First-principles data

r2SCAN predicts that a Ga atom (bonded to 4 O; 2.38 Å from the defect) at an O vacancy (charge +2; the missing O was bonded to 3 Ga; nearest metals Ga at 1.8 Å, Ga at 2.0 Å, Ga at 2.4 Å, Ga at 3.2 Å and Ga at 3.2 Å) in amorphous Ga-Zn oxide (Ga:Zn = 5:1) (remark: not checked against measurements; a learned potential made the glass; without the cell's charged background, about 0.2 eV higher per unit of positive charge; with the core hole its sign may differ) has a Ga 1s BE shift (initial state only) vs. mean Ga BE of the defect-free film of 0.21 eV and an initial-state Ga 1s core-level binding energy shift relative to the same atom in the defect-free structure of 0.10 eV.

r2SCAN gives a Ga atom (neighbours O at 1.81, 1.83, 1.91 and 1.95 Å; nearest metal Zn at 2.96 Å; 3.86 Å from the defect) at interstitial H (charge +1; as a hydroxyl; nearest metals Ga at 2.3 Å, Ga at 2.4 Å, Zn at 2.5 Å, Zn at 2.9 Å and Ga at 3.1 Å) in amorphous mixed oxide of indium, gallium and zinc in the atomic proportions 1:3:2 (remark: not checked against measurements; a learned potential made the glass; includes a lasting rearrangement of the glass; without the cell's charged background, about 0.2 eV higher per unit of positive charge; with the core hole its sign may differ) a Ga 1s BE shift (initial state only) vs. mean Ga BE of the defect-free film of 0.34 eV and an initial-state Ga 1s core-level binding energy shift relative to the same atom in the defect-free structure of 0.21 eV.

r2SCAN predicts that a Ga atom (bonded to 4 O; to 5 O without the defect; 3.52 Å from the defect) at interstitial H (charge -1; as a hydroxyl; nearest metals In at 2.7 Å, In at 2.9 Å, Ga at 3.1 Å, Ga at 3.2 Å and In at 3.2 Å) in amorphous mixed oxide of indium, gallium and zinc in the atomic proportions 1:2:1 (remark: not checked against measurements; a learned potential made the glass; metals trap two of the electrons, and in HSE06 such forms are almost never as stable as charge +1; includes a lasting rearrangement of the glass; without the cell's charged background, about 0.2 eV higher per unit of positive charge; with the core hole its sign may differ) has a Ga 1s BE shift (initial state only) vs. mean Ga BE of the defect-free film of -0.47 eV and an initial-state Ga 1s core-level binding energy shift relative to the same atom in the defect-free structure of -0.22 eV.

r2SCAN predicts that a Ga atom (bonded to 4 O; 3.10 Å from the defect) at an O vacancy holding one H (charge -1; as H on metal; the missing O was bonded to 1 In, 1 Ga and 1 Zn; nearest metals Zn at 1.7 Å, In at 1.9 Å, Ga at 2.3 Å, Ga at 2.6 Å and Ga at 3.1 Å) in amorphous form of InGaZnO4 (remark: not checked against measurements; a learned potential made the glass; it may ionize in a larger cell; metals trap two of the electrons, and in HSE06 such forms are almost never as stable as charge +1; without the cell's charged background, about 0.2 eV higher per unit of positive charge; with the core hole its sign may differ) has a Ga 1s BE shift (initial state only) vs. mean Ga BE of the defect-free film of -0.23 eV and an initial-state Ga 1s core-level binding energy shift relative to the same atom in the defect-free structure of -0.17 eV.

r2SCAN predicts that a Ga atom (bonded to 4 O; 3.62 Å from the defect) at an O vacancy holding two H (charge 0; as two H on metals; the missing O was bonded to 4 Zn; nearest metals Zn at 1.6 Å, Zn at 1.8 Å, Zn at 2.3 Å, Zn at 2.6 Å and Zn at 3.4 Å) in amorphous Ga-Zn oxide (Ga:Zn = 1:2) (remark: not checked against measurements; a learned potential made the glass; with the core hole its sign may differ) has a Ga 1s BE shift (initial state only) vs. mean Ga BE of the defect-free film of 0.08 eV and an initial-state Ga 1s core-level binding energy shift relative to the same atom in the defect-free structure of 0.00 eV.

r2SCAN predicts that a Ga atom (bonded to 4 O; 2.96 Å from the defect) at an O vacancy holding one H (charge +1; as H on metal; the missing O was bonded to 1 Ga and 3 Zn; nearest metals Zn at 2.0 Å, Zn at 2.0 Å, Ga at 2.1 Å, Zn at 2.1 Å and Ga at 3.2 Å) in gallium zinc oxide (amorphous, 1 Ga per 1 Zn) (remark: not checked against measurements; a learned potential made the glass; without the cell's charged background, about 0.2 eV higher per unit of positive charge; with the core hole its sign may differ) has a Ga 1s BE shift (initial state only) vs. mean Ga BE of the defect-free film of -0.30 eV and an initial-state Ga 1s core-level binding energy shift relative to the same atom in the defect-free structure of -0.01 eV.

r2SCAN gives a Ga atom (bonded to 5 O; 3.80 Å from the defect) at an O vacancy with one H 2.9 Å away (charge -1; as H on metal; the missing O was bonded to 1 In, 1 Ga and 2 Zn; the metals nearest to the vacant site are Ga at 1.7 Å, In at 1.9 Å, Zn at 2.2 Å, Zn at 2.3 Å and In at 3.6 Å) in amorphous mixed oxide of indium, gallium and zinc in the atomic proportions 3:2:1 (remark: not checked against measurements; a learned potential made the glass; it may ionize in a larger cell; metals trap two of the electrons, and in HSE06 such forms are almost never as stable as charge +1; without the cell's charged background, about 0.2 eV higher per unit of positive charge; with the core hole its sign may differ) a Ga 1s BE shift (initial state only) vs. mean Ga BE of the defect-free film of -0.08 eV and an initial-state Ga 1s core-level binding energy shift relative to the same atom in the defect-free structure of -0.08 eV.

r2SCAN gives a Ga atom (bonded to 6 O; 3.47 Å from the defect) at an O vacancy with one H 2.9 Å away (charge -1; as H on metal; the missing O was bonded to 3 Ga; the metals nearest to the vacant site are Ga at 1.3 Å, Ga at 1.6 Å, Ga at 2.6 Å, Ga at 3.5 Å and Ga at 3.5 Å) in amorphous form of Ga2O3 (remark: not checked against measurements; a learned potential made the glass; metals trap two of the electrons; without the cell's charged background, about 0.2 eV higher per unit of positive charge; with the core hole its sign may differ) a Ga 1s BE shift (initial state only) vs. mean Ga BE of the defect-free film of 0.00 eV and an initial-state Ga 1s core-level binding energy shift relative to the same atom in the defect-free structure of -0.31 eV.